{"formula": "Co₂CrRh₉", "sg": "No. 123", "xc": "r²SCAN", "nearest-neighbour Rh–Rh distance [Å]": 2.64, "dNN(Co–Rh) [Å]": 2.65, "dNN(Cr–Rh) [Å]": 2.67}